formula	space group	method	remark	top zone-centre optical mode [cm-1]
rhombohedral AlInSb2	R3m	DFT-r2SCAN	without LO-TO splitting	319